Task: estimate the SevenNet-0 (machine-learned potential) result for Rb2TeO2F4 (I4/m).
Answer: bulk modulus 11 GPa

Task: estimate the MACE-MPA-0 (machine-learned potential) result for Zn6Te5S (I222).
Answer: bulk modulus 54 GPa

Q: What does PET-OMat-S (machine-learned potential) give for WAg5Zn4 (P4/mmm)?
A: The bulk modulus is 99 GPa.

Task: estimate the SevenNet-0 (machine-learned potential) result for Co5CuAg6 (Cmmm).
Answer: bulk modulus 111 GPa

Q: What does r2SCAN meta-GGA give for Hf4Sb2AsP (P-3m1)?
A: The bulk modulus is 124 GPa.

Q: What does r2SCAN meta-GGA give for cubic ZrN (remark: doubtful)?
A: The bulk modulus is 264 GPa.
Experiment gives it a bulk modulus of 249 GPa (cubic rocksalt).

Q: What does r2SCAN meta-GGA give for MgY2 (I4/mmm)?
A: The bulk modulus is 41 GPa.

Q: What does rVV10 give for SnHfSSe3 (Pm) (on the lattice of SnTiSSe3)?
A: The bulk modulus is 45 GPa.